First-principles data

Compound	System	Theory	Remark	Result
unsupported (010) nanosheet comprising 8 cationic layers of orthorhombic Pca21-HfO2	polar along c, each face carrying 2 × 2 F in place of 2 O per 26 Å²	r2SCAN+rVV10	not checked against measurements	specific surface energy (mean of both faces, relative to the crystal and free HF and H2O at 0 K) -1.03 J/m2; excess energy over the bulk monoclinic (P21/c) polymorph and free HF and H2O molecules at 0 K -166.8 meV per cation; energy of the parent bulk crystal relative to the bulk monoclinic (P21/c) phase 44.8 meV per cation; total-energy change per oxygen atom of the bare film replaced by 2 F, with uptake of HF and release of H2O (exothermic if negative) -2.760 eV; absolute vacuum-level difference between the two surfaces 0.00 eV; ionisation potential shift relative to the clean slab (measured from the bulk valence band maximum, averaged over the two faces) -0.08 eV
a free-standing (111) film of 4 cation layers cut from polar orthorhombic (Pca21) Hf0.5Zr0.5O2	polar axis c, Hf and Zr in alternate planes, with 4 H2O taken up on each face and 1 × (H⁺ taken off on the positive face and H⁺ added on the negative face) per 45 Å² cell	PBEsol on r2SCAN+rVV10 geometries	not checked against measurements	specific surface energy (mean of both faces, relative to the crystal and free H2O at 0 K) -0.39 J/m2; E_rel w.r.t. monoclinic P21/c bulk and H2O(g) at 0 K -82.4 meV per cation; energy of the parent bulk crystal relative to the bulk monoclinic (P21/c) phase 55.2 meV per cation; reaction energy ΔE_rxn for H2O uptake (per cell, bare-film reference, negative if downhill) -9.689 eV
slab model of the tetragonal ZrO2 (110) surface (P42/nmc, free-standing, 8 cation layers)	indices for (a, b, c) = (3.6, 3.6, 5.2) Å, 2 H2O(ads) per 26 Å² on each side	PBEsol on r2SCAN+rVV10 geometries	the same calculation in r2SCAN+rVV10 missed its lab check	specific surface energy (mean of both faces, relative to the crystal and free H2O at 0 K) -0.29 J/m2; adsorption energy per H2O relative to the bare film (negative if favorable) -1.678 eV